r2SCAN gives a (101)-oriented surface of defect chalcopyrite Ga<sub>2</sub>Te<sub>4</sub>Zn (space group I-4) a surface energy of 0.37 J/m².